Calculated properties

* monoclinic KGa2PaBr8 (P2/m, no. 10): r2SCAN+rVV10 average net Bader charge per K atom 0.85 e, average net Bader charge per Ga atom 0.69 e, average net Bader charge per Pa atom 2.42 e, average net Bader charge per Br atom -0.58 e